Calculated properties

| Crystal | Space group | System | Functional | Remark | Result |
|---|---|---|---|---|---|
| elementary step IrCl(CO)3* + AlI3* → Ir(CO)3* + AlClI3* on Al/Ir-terminated IrAl(110) | - | - | optB88-vdW//rev-vdW-DF2 | this method puts whole depositions too far uphill; a bond is so stretched that an adsorbate may be little more than its pieces | energy of reaction with all species adsorbed separately -0.81 eV |
| splitting of Si2H6(ads) into 2 SiH3(ads) fragments over Si-terminated tetragonal MoSi2 (112) | - | - | RPBE//rev-vdW-DF2 | not checked against measurements | energy of reaction with all species adsorbed separately -1.35 eV |
| a 4-atom Rh cluster on α-cristobalite SiO2(101) with 2.4 OSiMe3 and 2.4 OH per nm² | - | lowest heaped or upright form | r2SCAN+rVV10 | may include a change of the surface itself; an atom lies within the surface | d_min(Rh-Rh) in the cluster 2.41 angstrom; shortest distance to a surface H atom 1.90 angstrom; Σq_Bader over the cluster atoms 0.13 e; m_s of the cluster (Hirshfeld, net) 0.0 μB; energy to detach the cluster from the support with its shape held frozen (positive if bound) 2.57 eV |
| the reaction CH3C(CH2)N* → CH2C(CH2)N* + H* on Ni/Si-terminated NiSi(111) | - | - | harmonic transition-state theory on optB88-vdW//rev-vdW-DF2 | the same calculation in rev-vdW-DF2 missed its lab check on barriers; the surface itself rearranges | base-10 logarithm of the per-site reverse rate constant in s⁻¹ at 300 °C and unit coverages 1.1 |
| ZnTe | No. 216 | substitutional Cd solute on the Zn site at a coherent (111) twin boundary, rotation twin, q = 0 | r²SCAN | - | net atomic charge of Cd from Bader analysis, site nearest the fault plane 0.59 e; d_NN(Cd), site closest to fault plane 2.796 angstrom; Bader charge of Cd far from the fault 0.58 e; nearest-neighbor distance of Cd far from the fault 2.794 angstrom; V_rel (far from the fault) 12.3 Å³ |
| one H2 molecule on free-standing monolayer 1H-WSe2 with two Se vacancies, one in each face and as close as they can be | - | - | HSE06-D3(BJ) on r2SCAN+rVV10 geometries | r2SCAN+rVV10 missed its lab check on the few such cases measured; the gas bonds to the opening on its way, and may stay there; the molecule splits and forms again on the way; the molecule can also react with the sheet; partly strain, at r2SCAN+rVV10's lattice constant | permeation TS energy (gas-phase reference) 0.94 eV; permeation barrier height E(TS) − E(physisorbed) 1.06 eV |
| isolated neutral Te–Pb atom pair | - | lowest electronic state found, classical scattering, repulsive part of the potential, vs. center-of-mass energy | scalar-relativistic PBE0 | not checked against measurements | cross section for momentum transfer at an energy of 100 eV 6.07 Å²; cross section for momentum transfer at an energy of 300 eV 4.01 Å²; cross section for momentum transfer at an energy of 1000 eV 2.35 Å²; cross section for momentum transfer at an energy of 3000 eV 1.31 Å² |
| a single Ir adatom at an A step (with a square microfacet), with Cu in every second site of its edge, of Ir(111) | - | - | RPBE | the added element's arrangement is assumed | energy change for attachment to the step from the lower terrace, relative to the terrace site -1.030 eV |
| vapor-phase oxidative addition (OA) step RhCl(CO) + SiH2Cl2 → RhH(SiHCl2)Cl(CO) | - | - | r2SCAN-D4//ωB97X-D3(BJ) | the same calculation in ωB97M-V missed its lab check on transition metals' reaction enthalpies | ΔH of reaction at 298 K -220.7 kJ mol⁻¹ |
| the gas-phase ion-pair formation e⁻ + InMeF(dmp) → InMeF⁻ + dmp⁺ (rearranged) + e⁻ | - | dmp: 3-dimethylaminopropyl | ωB97M-V//ωB97X-D3(BJ) | not checked against measurements | thermodynamic energy threshold E_thr at 0 K 6.41 eV |
| non-crystalline InGaZnO4 | - | one H2O molecule | transition-state theory on PBE0-D3(BJ) on r2SCAN+rVV10 geometries | not checked against measurements; a learned potential made the glass; for the intact gas, which may also react with the glass; may be too low, as a cell with no path isn't counted; uncertain by an order of magnitude or more; a real film may be far more permeable; in some cells the gas reacts beyond the saddle | log10 of the permeability in mol/(m s Pa) (dilute gas, 25 °C, median from one cell) -62.9; log10 of the permeability in mol/(m s Pa) (dilute gas, 200 °C, median from one cell) -45.6; log10 of the permeability in mol/(m s Pa) (dilute gas, 400 °C, median from one cell) -36.9 |
| isolated neutral C–P atom pair | - | head-on approach along the lowest potential curve found, at the stated c.m. energy | scalar-relativistic MP2 | not checked against measurements | distance of closest approach r_0 at E = 1 eV 1.205 angstrom; distance of closest approach r_0 at E = 3 eV 1.167 angstrom; distance of closest approach r_0 at E = 10 eV 1.077 angstrom; distance of closest approach r_0 at E = 30 eV 0.931 angstrom; distance of closest approach r_0 at E = 100 eV 0.692 angstrom; distance of closest approach r_0 at E = 300 eV 0.4738 angstrom |
| bare (100) face of TiN | - | WCl5 adsorbed on a full inhibitor layer of butanethiol (bound by BuSH → C4H9S* + ½ H2; 5.6 per nm²), 1.78 nm² supercell | rev-vdW-DF2//r2SCAN+rVV10 | not checked against measurements; the reference layer relaxed to a lower form | molecular adsorption energy (negative if bound) -0.56 eV |
| Si dangling bond (backed by three N) near the interface of SiO2 on Si3N4 | - | 2.0 Å into the amorphous Si3N4 from interface 1, Fermi level at the VBM of amorphous Si3N4, against H2 molecules | HSE06 | one site in one model; not checked against measurements | formation energy starting from the H-saturated site, charge state q = +1 0.73 eV; formation energy starting from the H-saturated site, charge state q = 0 1.84 eV; formation energy starting from the H-saturated site, charge state q = -1 4.61 eV |
| the (10-15) twin boundary in WC-type TaN | - | - | r²SCAN | - | d_min(N-N) 2.48 angstrom; smallest distance between an nitrogen atom and any tantalum atom 2.08 angstrom; d_min(Ta-Ta) 2.76 angstrom |
| short-circuited Ti/wz-GaN/Ti heterostructure with all layers (0001)-oriented | - | 8 cation planes thick, hcp Ti strained to fit the film, single domain | PBEsol on r2SCAN+rVV10 geometries | not checked against measurements; an electrode reconstructed; an interface reacted; carriers spilled into the film in r2SCAN+rVV10, so barriers and fields reflect a pinned band edge, not the interface | electric field across the film thickness (negative when opposing the polarisation) 6.4 MV/cm |
| zinc-blende InP | No. 216 | oxygen-on-phosphorus substitution, q = -1, defect density 1×10²⁰ cm⁻³, without phonon-carrier scattering | HSE06 (partly with r2SCAN force constants) + T-matrix and Boltzmann transport | the same calculation in r2SCAN missed its lab check on dopants that give free carriers; the defect's scattering is probably a little low; from a small supercell, whose images affect the defect strongly | κ_ph at room temperature for a 20 nm phonon-boundary scattering length 3.75 W/(m·K); κ_ph at room temperature for a 100 nm phonon-boundary scattering length 8.47 W/(m·K); κ_ph at room temperature for a 1000 nm phonon-boundary scattering length 18.0 W/(m·K) |
| bare Ru(0001) slab | - | reaction AlH3(NMe3) → AlH2(NMe3)* + H* (AlH3(NMe3) = trihydrido(trimethylamine)aluminium), 1.01 nm² slab cell, gas phase at 10 Pa | transition-state theory on rev-vdW-DF2//r2SCAN+rVV10 | this method missed its lab check on sticking probabilities | Arrhenius activation energy E_a with the adsorbed state as initial state, T = 250 °C 0.08 eV; common logarithm of the forward reaction rate coefficient (per second, from the adsorbed state) at 250 °C 12.9; log10 k_r (reverse reaction, k_r in s⁻¹) at 250 °C 12.7; log10 of the reaction probability per impingement at T = 250 °C 0.0 |
| monoclinic (P21/c) Hf0.5Zr0.5O2 with Gd on 6.25% of the cation sites, Sc on 6.25% of the cation sites and compensating vacancies on 3.12% of the O sites | - | stress-free, one quasi-random Hf14Zr14Gd2Sc2O62 cell | r²SCAN | not checked against measurements; the polar phase is strongly distorted | energy relative to the polar orthorhombic Pca2_1 phase -33.7 meV per formula unit |
| wurtzite GaN | P63mc | Al on Ga's site next to interstitial H, charge -1, Cs symmetry | HSE06 at r2SCAN's lattice | - | bond length r(Al–H) in the defect centre 1.764 angstrom |
| product complex of the gas-phase ligand exchange Pt(acac)2 + AlH3 → PtH(acac) + AlH2(acac) | - | singlet; acac: acetylacetonate | ωB97X-D3(BJ) | - | ΔS(298 K, 1 bar) relative to separated reactants -132.7 J/(mol K); additional inter-reactant Pt–Al bond distance 2.46 angstrom; Mayer bond order of the additional Pt–Al bond between the two reactants 0.62; Hirshfeld fragment charge (first reactant) 0.12 e |
| anatase-phase TiO2 with 2 Dy substituted for Ti and 1 O atom removed in a cell of 16 formula units | - | lowest-energy configuration found, zero stress | HSE06 on r2SCAN+rVV10 geometries | the same calculation in r2SCAN+rVV10 missed its lab check; the rutile cell is partly reconstructed; the rutile cell can't hold a distortion that may lower it; the anatase cell is probably only metastable; these methods wrongly put other TiO2 phases below rutile | energy difference ΔE relative to the rutile structure -80.1 meV per formula unit |
| MgO | No. 225 | bismuth-on-magnesium substitution, q = +1, defect density 1×10²⁰ cm⁻³, without phonon-carrier scattering | r2SCAN + T-matrix and Boltzmann transport | this method missed its lab check on dopants that give free carriers; the defect's scattering is probably a little low | κ_ph at room temperature for a 20 nm phonon-boundary scattering length 15.0 W/(m·K); κ_ph at room temperature for a 100 nm phonon-boundary scattering length 21.6 W/(m·K); κ_ph at room temperature for a 1000 nm phonon-boundary scattering length 26.9 W/(m·K) |
| gas-phase Ru(CO)2 fragmentation yielding Ru(CO) and CO | - | - | ωB97M-V//ωB97X-D3(BJ) | not checked against measurements; unsure, as CCSD(T) disagrees | BDE at 0 K 1.53 eV |
| CCCH(O)O on Mo(321) | - | - | RPBE//rev-vdW-DF2 | the same calculation in rev-vdW-DF2 missed its lab check | formation energy taking CH4(g), H2O(g) and H2(g) as reference states 3.57 eV |
| gaseous Rh(MeCp)(C2H4) | - | name: (ethylene)(methylcyclopentadienyl)rhodium | ωB97X-D3(BJ) | - | zero-point energy 4.528 eV |
| gas-phase dissociative electron attachment e⁻ + HfCl2(NMe2) → HfCl(NMe2)⁻ + Cl | - | - | B2GP-PLYP-D3(BJ)//ωB97X-D3(BJ) | not checked against measurements | thermodynamic energy threshold E_thr at 0 K 4.65 eV |
| β-Si3N4 | - | carbon-on-nitrogen substitution, -1 charged defects on the threefold-axis N site (2c), 1×10^20 per cm³, phonon scattering by free carriers not included | HSE06 (partly with r2SCAN force constants) + T-matrix and Boltzmann transport | the same calculation in r2SCAN missed its lab check on dopants that give free carriers; the defect's scattering is probably a little low; the change in the bonds probably reaches beyond the atoms calculated; this method makes the pure crystal's conductivity far too high | mean defect scattering rate of 2 THz phonons 0.095 ns⁻¹; mean defect scattering rate of 3 THz phonons 0.68 ns⁻¹; mean defect scattering rate of 4 THz phonons 1.8 ns⁻¹; mean defect scattering rate of 6 THz phonons 18 ns⁻¹; mean defect scattering rate of 8 THz phonons 25 ns⁻¹; mean defect scattering rate of 12 THz phonons 22 ns⁻¹ |
| gas-phase Co(SiH3)(CO) fragmentation yielding Co(SiH3) and CO | - | - | CCSD(T)//ωB97X-D3(BJ) | not checked against measurements | BDE at 0 K 1.42 eV |
| WC | No. 187 | manganese diffusing by the vacancy mechanism, occupying the W lattice site, associated with a missing W atom | r²SCAN | not checked against measurements | vacancy–solute binding energy, positive for attraction 0.15 eV |
| Cu | No. 225 | cleavage along a (111) plane doped with Ru at Cu sites, 1 Ru per 4 primitive in-plane unit cells (planar density 4.52 × 10¹⁴ cm⁻²), electrically neutral cell, fracture plane between layers initially 2.06 Å apart | r²SCAN | - | energy per unit area to pull the two half-crystals rigidly apart by 0.25 Å 0.316 J/m^2; energy per unit area to pull the two half-crystals rigidly apart by 0.45 Å 0.786 J/m^2; energy per unit area to pull the two half-crystals rigidly apart by 0.65 Å 1.264 J/m^2; energy per unit area to pull the two half-crystals rigidly apart by 0.9 Å 1.790 J/m^2; energy per unit area to pull the two half-crystals rigidly apart by 1.4 Å 2.532 J/m^2; energy per unit area to pull the two half-crystals rigidly apart by 2.2 Å 3.097 J/m^2 |
| clean Al(100) surface after uptake of 12.6 F atoms/nm² | - | reaction F(g) → F(surface), 1.27 nm² surface cell | rev-vdW-DF2//r2SCAN+rVV10 | r2SCAN+rVV10 missed its lab check; a rebuilt layer, which a real surface needn't reach | mean energy of reaction for building up this coverage from zero -5.80 eV |